Computed values

crystal, space group, system, theory, remark, highest Γ-point phonon frequency [cm^-1]
Sr4La2AlInO2, I4/mmm, -, GGA-PBEsol, without LO-TO splitting, 330
intermetallic LiYSn2, I4/mmm, -, GGA-PBEsol, without LO-TO splitting, 280
Ru, R-3m, -, SOGGA, without LO-TO splitting, 277
CdZn3S4, R3m, at 3 GPa, PET-OMAD-S (machine-learned potential), without LO-TO splitting, 362
Na3HF2, P-3m1, -, r²SCAN, without LO-TO splitting, 910
MoGeO2, C2/m, biaxially strained by -3% in the (010) plane, r²SCAN, without LO-TO splitting, 623
intermetallic HfFe4Pd, F-43m, -, GGA-PBEsol, without LO-TO splitting, 373
intermetallic YHfPdCu, F-43m, -, GGA-PBEsol, without LO-TO splitting, 178
Eu4Sb2O, I4/mmm, -, MACE-MPA-0 (machine-learned potential), without LO-TO splitting, 260
GaAl3P2As2, Pmm2, at 3 GPa, r²SCAN, without LO-TO splitting, 463
stannite SnCdCu2S4, I-42m, "ε_[100] = +3.6%, uniaxial", r²SCAN, without LO-TO splitting, 342
Na2GeN2, I4/mmm, -1.5% biaxial strain in the (100) plane, CHGNet 0.3.0 (machine-learned potential), without LO-TO splitting, 879